First-principles data

gas-phase reaction HfCl3(OEt) → HfCl2(OEt) + Cl / PBE0-D3(BJ) (remark: not checked against measurements) / bond dissociation enthalpy at 298 K 505.8 kJ/mol / reaction entropy at 298 K and 1 bar 148 J/(mol K)
the gas-phase reaction ZnBr2 → ZnBr + Br / r²SCAN-D4//PBE0-D3(BJ) / bond dissociation enthalpy at 298 K 371.0 kJ/mol
the gas-phase reaction GeCl3(OiPr) → GeCl3 + OiPr / PBE0-D3(BJ) (remark: not checked against measurements) / bond dissociation enthalpy at 298 K 342.0 kJ/mol / reaction entropy at 298 K and 1 bar 187 J/(mol K)
gas-phase reaction Zr(iBu)Cl3 → ZrCl3 + iBu / r²SCAN-D4//PBE0-D3(BJ) (remark: not checked against measurements) / bond dissociation enthalpy at 298 K 267.2 kJ/mol
the gas-phase reaction WCl → W + Cl / PBE0-D3(BJ) (remark: a ground state's spin is unsure) / bond dissociation enthalpy at 298 K 404.4 kJ/mol / reaction entropy at 298 K and 1 bar 89 J/(mol K)
gas-phase reaction VO(OH)3 → VO(OH)2 + OH / ωB97M(2)//PBE0-D3(BJ) (remark: not checked against measurements) / bond dissociation enthalpy at 298 K 413.1 kJ/mol
the gas-phase reaction LaCl2(OiPr) → LaCl2 + OiPr / r²SCAN-D4//PBE0-D3(BJ) (remark: not checked against measurements) / bond dissociation enthalpy at 298 K 475.5 kJ/mol
gas-phase reaction Ti(NiPr2)(OMe)3 → Ti(OMe)3 + NiPr2 / PBE0-D3(BJ) (remark: not checked against measurements) / bond dissociation enthalpy at 298 K 279.7 kJ/mol / reaction entropy at 298 K and 1 bar 228 J/(mol K)
the gas-phase reaction Y(nPr)Cl2 → YCl2 + nPr / ωB97M-V//PBE0-D3(BJ) (remark: not checked against measurements) / bond dissociation enthalpy at 298 K 285.4 kJ/mol / Gibbs energy of reaction at 298 K and 1 bar 232 kJ/mol / Gibbs energy of reaction at 500 K and 1 bar 193 kJ/mol / Gibbs energy of reaction at 700 K and 1 bar 155 kJ/mol
gas-phase reaction V(NtBu)Cl3 → V(NtBu)Cl2 + Cl / r²SCAN-D4//PBE0-D3(BJ) / bond dissociation enthalpy at 298 K 371.6 kJ/mol
gas-phase reaction SiMe3(iPr) → SiMe3 + iPr / PBE0-D3(BJ) / bond dissociation enthalpy at 298 K 333.4 kJ/mol / reaction entropy at 298 K and 1 bar 193 J/(mol K)
the gas-phase reaction Ni(allyl)(hfac) → Ni(allyl) + hfac, hfac: hexafluoroacetylacetonato / ωB97M(2)//PBE0-D3(BJ) (remark: not checked against measurements) / bond dissociation enthalpy at 298 K 535.7 kJ/mol